LaAg2In (Fm-3m) was studied in r2SCAN, where its E_form equals -0.4 eV per atom. ordered Mg0.5Cd0.5SiP2 (I-4) was studied in LDA, where its E_form equals -0.3 eV per atom. Within r2SCAN, BaCuSb (P-6m2) is found to have an E_form of -0.8 eV per atom. AuZn5 (P-62m) was studied in HSE06, where its E_form equals -0.1 eV per atom. BaSc3Al8 (P3m1) was studied in PET-OMat-S (machine-learned potential), where its E_form equals -0.3 eV per atom. Sr4As2BrI (R-3m) was studied in LDA, where its E_form equals -1.7 eV per atom. Within PET-OMat-S (machine-learned potential), ordered Cs1.5Na1.5P (R-3m) is found to have an E_form of -0.2 eV per atom. Sr2Zn2O2SeTe (P3m1) was studied in r²SCAN+D4 (remark: doubtful: it includes the strain energy of another functional's geometry), where its E_form equals -1.9 eV per atom. Within LDA, HfZrC2 (Pmmn) (remark: doubtful: it includes the strain energy of another functional's geometry) is found to have an E_form of -1.0 eV per atom. ordered Si0.5Ge0.5Se2O6 (P-1) was studied in LDA (remark: doubtful: it includes the strain energy of another functional's geometry), where its E_form equals -1.5 eV per atom. Within PET-MAD-S 1.6 (machine-learned potential), Ag2Ir5 (I4/mmm) is found to have an E_form of 0.1 eV per atom. beryllium telluride (P42/mnm) was studied in HSE06 (remark: doubtful: it includes the strain energy of another functional's geometry), where its E_form equals -0.4 eV per atom. Within r²SCAN+SOC, CsYCdI6 (P312) is found to have an E_form of -1.5 eV per atom. Within LDA, YTiRu2 (P4/mmm) is found to have an E_form of -0.5 eV per atom. BeZn4Te5 (R3m) was studied in PBEsol, where its E_form equals -0.4 eV per atom. Within WC, Au7Si (Fm-3m) is found to have an E_form of 0.1 eV per atom. Within MACE-MPA-0 (machine-learned potential), RbCuAg2TeSe (Cm) is found to have an E_form of -0.4 eV per atom. CoAg3C6As6 (P-31m) was studied in PET-OMat-S (machine-learned potential), where its E_form equals 1.3 eV per atom. Within HSE06, Pt5Sn2 (P4/mmm) (remark: doubtful: it includes the strain energy of another functional's geometry) is found to have an E_form of -0.5 eV per atom. Within PBEsol, TiNi6In (P4/mmm) is found to have an E_form of -0.3 eV per atom. W3Cr5 (P4/mmm) was studied in PET-OMat-S (machine-learned potential), where its E_form equals 0.1 eV per atom. HfPdCuGa (F-43m) was studied in PBEsol, where its E_form equals -0.5 eV per atom. Zr2ZnIn (Cmmm) was studied in HSE06 (remark: doubtful: it includes the strain energy of another functional's geometry), where its E_form equals -0.3 eV per atom. Within PBEsol, Mg2Sc2Au4B (I4/mmm) is found to have an E_form of -0.4 eV per atom. Within HSE06, Ag5H4F (R-3m) (remark: doubtful: it includes the strain energy of another functional's geometry) is found to have an E_form of 0.0 eV per atom. Within PBEsol, Ag2LiRhH6 (P-3m1) is found to have an E_form of -0.1 eV per atom. Within PBEsol, Y3Ir2Zn (P4/mmm) is found to have an E_form of -0.6 eV per atom. Within PBEsol, ZrAgGa5 (P4/mmm) is found to have an E_form of -0.2 eV per atom. Within LDA, Ru2Pd4NiPtGe4 (I-42m) (remark: doubtful: it includes the strain energy of another functional's geometry) is found to have an E_form of -0.3 eV per atom. Within optB86b-vdW, Sb2AlP2As (P-3m1) is found to have an E_form of 0.0 eV per atom. ordered Ga0.8Al0.2P0.4As0.6 (R3m) was studied in HSE06 (remark: doubtful: it includes the strain energy of another functional's geometry), where its E_form equals -0.5 eV per atom. calcium nitride fluoride (I41/amd) was studied in r2SCAN, where its E_form equals -2.3 eV per atom.